Calculated properties

compound; system; method; remark; absorption energy (Si taken from solid Si, negative if exothermic) [eV]; relative energy vs. surface Si [eV]
ferromagnetic Ni(100) with subsurface interstitial Si; Si areal density 1.8 nm⁻², energetically preferred site between 2.15 and 4.3 Å deep; RPBE on rescaled rev-vdW-DF2 geometries; "the same calculation in rev-vdW-DF2 missed its lab check on pure metals; metastable, as a structure with a displaced host atom lies over 1 eV lower"; 1.72; 2.83